Task: estimate the r2SCAN+U result for tetragonal TcNiAc₂O₆ (P4/mbm).
Answer: formation energy -2.75 eV per atom

Q: What does DFT-r2SCAN give for zabuyelite (Li₂CO₃)?
A: The formation energy is -2.02 eV per atom.
When it is measured, the formation enthalpy is -1215 kJ/mol (298 K).

Task: estimate the DFT-r2SCAN result for cubic TaLuRa₂O₆ (Fm3̄m).
Answer: formation energy -3.42 eV per atom

Task: estimate the DFT-r2SCAN result for monoclinic ordered CrAs₀.₅P₁.₅ (P2₁).
Answer: formation energy -0.37 eV per atom

Task: estimate the DFT-r2SCAN result for rhombohedral Co₁₄Mn₃Y₂ (R3̄m).
Answer: formation energy -0.05 eV per atom

Q: What does DFT-r2SCAN give for trigonal PbHgBa (P3̄m1)?
A: The formation energy is -0.61 eV per atom.

Task: estimate the DFT-r2SCAN result for tetragonal MnLi₃H₅ (P4/mbm).
Answer: formation energy -0.26 eV per atom

Q: What does r2SCAN+rVV10 give for orthorhombic Mn₃Cs₂Se₄ (Ibam)?
A: The formation energy is -1.23 eV per atom.

Task: estimate the DFT-r2SCAN result for monoclinic AlBa₂H₇ (C2/c).
Answer: formation energy -0.54 eV per atom

Q: What does DFT-r2SCAN give for Li2AgO2 (P-4m2)?
A: The formation energy is -1.23 eV per atom.

Q: What does r2SCAN+rVV10 give for Cu2HgHfTe4 (P-42m)?
A: The formation energy is -0.42 eV per atom.

Task: estimate the r2SCAN+rVV10 result for orthorhombic NiBaC₂ (Cmcm).
Answer: formation energy -0.12 eV per atom

Q: What does DFT-r2SCAN give for trigonal Be₂NaRbSb₂ (P3̄m1)?
A: The formation energy is -0.32 eV per atom.

Task: estimate the r2SCAN+U result for monoclinic NiCdF₅ (C2/c).
Answer: formation energy -2.11 eV per atom

Q: What does DFT-r2SCAN give for orthorhombic Hg₂PtCaSr₄ (Fmmm)?
A: The formation energy is -0.58 eV per atom.

Q: What does DFT-PBEsol give for hexagonal AlNiZr (P6̄2m)?
A: The formation energy is -0.67 eV per atom.

Q: What does r2SCAN+rVV10 give for orthorhombic Cu₅CsS₃?
A: The formation energy is -0.48 eV per atom.

Q: What does DFT-HSE06 give for orthorhombic Zn₂MnAs₂ (Pmmn)?
A: The formation energy is -0.31 eV per atom.

Task: estimate the DFT-r2SCAN result for tetragonal ZnEuH₄ (I4₁/a).
Answer: formation energy -0.37 eV per atom

Q: What does r2SCANh give for BaPbSe2 (R-3m)?
A: The formation energy is -1.54 eV per atom.

Q: What does DFT-r2SCAN give for hexagonal Ga₂IrY (P6₃/mmc)?
A: The formation energy is -0.79 eV per atom.

Q: What does DFT-r2SCAN give for orthorhombic MnZrAs (Pnma)?
A: The formation energy is -0.87 eV per atom.

Q: What does DFT-r2SCAN give for triclinic Lu₂CuS₂O₁₄Te₂ (P1̄)?
A: The formation energy is -1.96 eV per atom.

Task: estimate the DFT-r2SCAN result for Na2SbAsSe4 (Pc).
Answer: formation energy -0.70 eV per atom

Task: estimate the r2SCAN+rVV10 result for tetragonal PbAgSF (P4/nmm).
Answer: formation energy -1.18 eV per atom

Task: estimate the r2SCAN+rVV10 result for trigonal SiF (P3̄m1).
Answer: formation energy -1.79 eV per atom

Task: estimate the DFT-HSE06 result for CsBaAlF6 (P3m1).
Answer: formation energy -3.66 eV per atom

Q: What does r2SCAN+rVV10 give for tetragonal Cu₂KSb₂ (I4/mmm)?
A: The formation energy is -0.18 eV per atom.

Task: estimate the DFT-PBE result for monoclinic TaZrCeO₆ (Cm).
Answer: formation energy -3.22 eV per atom

Q: What does DFT-r2SCAN give for tetragonal AlCuCrSi (P4/nmm)?
A: The formation energy is -0.10 eV per atom.

Task: estimate the PBE0 result for monoclinic MgLiBO₃ (C2/c).
Answer: formation energy -2.62 eV per atom

Q: What does r2SCAN+rVV10 give for orthorhombic SO₃ (Pna2₁)?
A: The formation energy is -1.15 eV per atom.
In the lab, SO3 (β, P21/c) shows a formation enthalpy of -454.5 kJ/mol (298 K).